* monoclinic BaS2 (C2/c, no. 15): r2SCAN+rVV10 vibrational free energy (50 K) 30 meV/atom, vibrational free energy (100 K) 25 meV/atom, vibrational free energy (200 K) 3 meV/atom, vibrational free energy (298 K) -30 meV/atom, vibrational free energy (600 K) -173 meV/atom, vibrational free energy (1000 K) -422 meV/atom
* orthorhombic TlCdCl3 (Pnma, no. 62), conduction-band electrons: HSE06 + spin-orbit coupling Seebeck coefficient at 900 K (doping 1e+18 per cm³) -635 μV/K, Seebeck coefficient at 900 K (doping 1e+19 per cm³) -436 μV/K, Seebeck coefficient at 900 K (doping 1e+20 per cm³) -239 μV/K, Seebeck coefficient at 900 K (doping 1e+21 per cm³) -72 μV/K
* rhodonite (MnSiO3) (P-1): r2SCAN+U (remark: without LO-TO splitting) highest zone-center phonon frequency 1130 cm-1
* tetradymite (Bi2Te2S): r2SCAN + spin-orbit coupling (remark: The undoped crystal's own electrons and holes change the coefficient by 10 μV/K or more up to 10¹⁸ per cm³ at 300 K, up to 10¹⁹ at 600 K and up to 10²⁰ at 900 K, and the second set's often at heavier doping and lower temperature too. Those values, of which some even have their sign reversed, hang on the gap, and on giving electrons and holes the same relaxation time. r2SCAN usually makes a gap too narrow. HSE06 gives these bands a gap of 0.18 eV) undoped Seebeck coefficient with scattering by density of states (300 K) -318 μV/K, undoped Seebeck coefficient with scattering by density of states (600 K) -177 μV/K, undoped Seebeck coefficient with scattering by density of states (900 K) -129 μV/K
* tetragonal GaHfSbO6 (P4_2nm, no. 102): r2SCAN meta-GGA (remark: signs depend on the cell's orientation) piezoelectric strain coefficient (d15) -2.9 pC/N, piezoelectric strain coefficient (d31) -0.8 pC/N, piezoelectric strain coefficient (d33) 0.8 pC/N
* DyNiSb (F-43m), holes: r2SCAN + spin-orbit coupling (remark: The undoped crystal's own electrons and holes change the coefficient by 10 μV/K or more up to 10¹⁹ per cm³ at 600 K and up to 10²⁰ at 900 K, and the second set's often at heavier doping and lower temperature too. Those values hang on the gap, and on giving electrons and holes the same relaxation time. In the DFT code and without spin-orbit coupling, HSE06 gives these bands a gap of 0.45 eV) Seebeck coefficient at 600 K (doping 1e+18 per cm³) 141 μV/K, Seebeck coefficient at 600 K (doping 1e+19 per cm³) 338 μV/K, Seebeck coefficient at 600 K (doping 1e+20 per cm³) 197 μV/K, Seebeck coefficient at 600 K (doping 1e+21 per cm³) 65 μV/K
* orthorhombic MgZnO2 (Pmc2_1, no. 26): r2SCAN meta-GGA mean static permittivity 6.9, mean polar phonon 77 meV, mean phonon 45 meV
* monoclinic Sr2SnBiP (P2_1/m, no. 11): r2SCAN + spin-orbit coupling (remark: The undoped crystal's own electrons and holes change the coefficient by 10 μV/K or more up to 10¹⁹ per cm³ at 600 K and up to 10²⁰ at 900 K, and the second set's often at heavier doping and lower temperature too. Those values, of which some even have their sign reversed, hang on the gap, and on giving electrons and holes the same relaxation time. r2SCAN usually makes a gap too narrow. HSE06 gives these bands a gap of 0.40 eV) undoped Seebeck coefficient with scattering by density of states (300 K) -519 μV/K, undoped Seebeck coefficient with scattering by density of states (600 K) -301 μV/K, undoped Seebeck coefficient with scattering by density of states (900 K) -217 μV/K